RPBE//rev-vdW-DF2 predicts that Si3H8 on CH3O-covered, Si-terminated TaSi2(10-12) (CH3O coverage 7.9 nm⁻²) (surface cell area 1.53 nm²) (remark: the same calculation in rev-vdW-DF2 missed its lab check on clean surfaces; the surface itself rearranges; the layer rearranges into a lower form than its reference; an adsorbed state may be short-lived; it may split as it lands; the layer has a lower arrangement that the search missed; the search may have missed a lower arrangement of the layer; may include a further rebuilding of the surface) has an E_ads (negative if bound) of 0.24 eV.

r2SCAN meta-GGA gives the point defect O_i in hexagonal La2O3 (total spin moment of 0 μB in the 0 charge state and 1 μB in the -1 charge state, with a metastable structure in the -1 charge state) (remark: one charge is never the lowest (negative U); depends on the cell's size; from an extrapolated curve; such barriers missed their lab check, and real ones can be far lower) an E_b,n (classical, CC diagram, q = 0 before capture) of 0.18 eV and a Marcus electron-capture barrier, q = 0 of 0.18 eV.

r2SCAN+rVV10 gives EtOH adsorbed on bare Ni(100) (coverage 1.04 per nm², intact) an E_def(surface) of 0.09 eV, an adsorbate deformation energy of 0.06 eV, an interaction energy (E_int) of the distorted fragments, adsorbate and surface of -1.30 eV and a ΔE_c,nl on adsorption (nonlocal dispersion term) of -0.30 eV.

r2SCAN meta-GGA predicts that an O atom (of a hydroxyl; neighbours Zn at 2.07 Å (which has 4 O), In at 2.15 Å (5 O), In at 2.35 Å (6 O); H at 0.995 Å; 0.99 Å from the defect) at an O vacancy holding two H (charge +2; as one H on metal and a hydroxyl; the missing O was bonded to 2 In and 2 Zn; nearest metals Zn at 1.8 Å, In at 2.4 Å, In at 2.4 Å, Zn at 2.8 Å and Zn at 3.6 Å) in amorphous InZnO_x (In/Zn = 1/5) (remark: not checked against measurements; a learned potential made the glass; without the cell's charged background, about 0.2 eV higher per unit of positive charge; with the core hole its sign may differ) has a ΔE_B(O 1s, initial state) with respect to the pristine-film O average of 1.38 eV and an initial-state oxygen 1s core-electron binding energy minus that of the same atom without the defect of 1.84 eV.

r2SCAN ΔSCF on r2SCAN+rVV10 geometries gives a surface O atom (bonded to 3 Hf, and to Al of the adsorbate; 3.1 Å below the adsorbate-free surface's top heavy atom) beside intact adsorbed AlEt3 on amorphous HfO2 with 6.7 F atoms/nm² (at a coverage of 0.84/nm²) (remark: its lab check passed, but had no case like this; one small patch, and a learned potential made the glass; the surface is metastable, as it has a lower form) an O 1s binding energy (referenced to the vacuum level of the adsorbate-free surface, calibrated to one measured line) of 536.49 eV, an O 1s relative binding energy (substrate line set to zero) of 0.86 eV, an initial-state component of the O 1s binding energy shift with respect to the substrate line of 0.72 eV and an O 1s core-level shift from the substrate line (final-state part only) of 0.14 eV.

optB88-vdW//rev-vdW-DF2 predicts that HfNF2(a) → HfNF(a) + F(a) on HfN(100)-Hf/N (remark: the same calculation in rev-vdW-DF2 missed its lab check) has an energy barrier for the surface reaction from the adsorbed initial state of 1.12 eV.

ωB97M-V/SMD//B3LYP-D4 predicts that silicon–hydrogen bond scission in SiH2(OH)-H on reaction with OH⁻ under aqueous conditions (extra explicit waters: 3, etchant: 1 M, mechanism: associative, path: alternative to the lowest found) (remark: this method missed its lab check) has a Gibbs energy of activation at 25 °C taken as the largest increase from the reactants or any preceding minimum of 64.9 kJ/mol.

r2SCAN ΔSCF gives a Zn atom (neighbours O at 1.91, 2.02 and 2.03 Å; H at 1.70 Å; nearest metal Zn at 2.79 Å; 1.7 Å from the defect) at an O vacancy holding two H (charge 0; as two H on metals; the missing O was bonded to 1 Ga and 3 Zn; nearest metals Ga at 1.8 Å, Zn at 2.0 Å, Zn at 2.7 Å, Zn at 2.8 Å and Zn at 3.1 Å) in amorphous GaZnO_x (Ga/Zn = 1/5) (remark: not checked against measurements; a learned potential made the glass) a Zn 2p chemical shift in binding energy, referenced to the average of all Zn sites in the defect-free film of 0.11 eV.

harmonic transition-state theory on RPBE//rev-vdW-DF2 predicts that the reaction Al(C2H5)3Cl* + Cu* → Al(C2H5)2Cl* + Cu(C2H5)* on Al/Cu-terminated θ-CuAl2(101) (remark: only an estimate, as no saddle converged) has a log10 of the site-normalized forward rate constant in s⁻¹ at unit coverages, 200 °C of 6.6, a log10 of the site-normalized forward rate constant in s⁻¹ at unit coverages, 300 °C of 7.5, a log10 of the site-normalized forward rate constant in s⁻¹ at unit coverages, 400 °C of 8.1 and a log10 of the reverse rate constant in s⁻¹ at 300 °C, per site at unit coverages of 4.2.

RPBE + harmonic transition-state theory on rescaled r2SCAN geometries and vibrations gives Cl migration by the interstitial mechanism in Ni2Si in Pnma (in the fastest direction, along [010], under 1 bar of Cl2, as if the solution stayed dilute and no compound formed) (remark: not checked against measurements; the small cell strains the interstitial, raising its energy; the small cell strains the saddle, raising its energy; an unconverged hop may be higher) a log10 permeability in atoms/(m·s) at 100 °C of -68.0, a log10 permeability in atoms/(m·s) at 400 °C of -30.0 and a log10 permeability in atoms/(m·s) at 800 °C of -12.2.

RPBE gives an O vacancy near the interface of amorphous Al2O3 on SnO(001) (7.6 Å into the SnO from interface 1, total charge 0, reaction: the O vacancy + H2 → 2 H on its cations) (remark: one path at one site in one model; not checked against measurements) an initial-state energy relative to the isolated neutral site and gas-phase H2 of 1.39 eV, an apparent activation energy relative to the separated neutral site and gas-phase H2 of 1.61 eV and an E_FS − E(site⁰) − E(H2, gas) of 0.77 eV.

r2SCAN+rVV10 gives the reaction O-Sn(OMe)3* + H2O → O-Sn(OH)(OMe)2* + MeOH (co-reactant's ligand exchange; following O-H* + Sn(OMe)4 → O-Sn(OMe)3* + MeOH; the grafted Sn is bonded to two O of the surface) on bixbyite-structure In2O3(111) surface hydroxylated with 3.4 bridge-bonded OH per nm² (1.78 nm² surface cell) a transition-state Bader charge of the reacting In atom of 1.96 e, a transition-state Bader charge of the reacting Sn atom of 2.51 e and a transition-state Bader charge of the reacting H atom of 0.63 e.

PBEsol on HSE06 geometries gives Hf_Al–C_N in wurtzite AlN in P63mc, no. 186 (charge -1, spin 1/2, about Cs symmetry, nucleus: Al with 1 C at 1.90 Å and 3 N at 1.90 to 1.91 Å, 3.22 Å from the atom with the most spin) (remark: the isotropic part lacks core polarization) a ²⁷Al Fermi contact coupling A_iso of 30.9 MHz and an axial part b of the aluminum-27 hyperfine interaction (A∥ = A_iso + 2b) of 0.43 MHz.

r2SCAN meta-GGA gives an O atom (bonded to 3 Ga; 2.90 Å from the defect) at an O vacancy (charge +2; the missing O was bonded to 3 Ga; nearest metals Ga at 1.9 Å, Ga at 2.6 Å, Ga at 2.8 Å, Ga at 3.0 Å and Ga at 3.0 Å) in amorphous GaZnO_x (Ga/Zn = 5/1) (remark: not checked against measurements; a learned potential made the glass; includes a lasting rearrangement of the glass; without the cell's charged background, about 0.2 eV higher per unit of positive charge; with the core hole its sign may differ) a ΔE_B(O 1s, initial state) with respect to the pristine-film O average of 0.17 eV and an initial-state oxygen 1s core-electron binding energy minus that of the same atom without the defect of 0.20 eV.

HSE06 hybrid DFT gives Mg_Ga–Hf_Ga in monoclinic Ga2O3 (charge +1, spin 1/2, on the Ga site with 6 O at a mean 2.00 Å and the Ga site with 6 O at a mean 2.00 Å, about C1 symmetry, nucleus: O with 2 Ga at 1.81 to 1.82 Å and 1 Mg at 1.98 Å, 2.89 Å from the atom with the most spin) a N_p↑ − N_p↓ in the atom's PAW sphere of 0.023 electrons.

HSE06 hybrid DFT gives strontium- and tin-codoped wurtzite GaN, with 8.33% and 8.33% of cation sites occupied, respectively (zero stress, one Ga40Sr4Sn4N48 special quasirandom structure (SQS), single-domain) (remark: not checked against measurements) an elastic constant C11 of 298 GPa, an elastic constant C12 of 120 GPa, an elastic constant C13 of 98 GPa, an elastic constant C33 of 315 GPa and an elastic constant C44 of 81 GPa.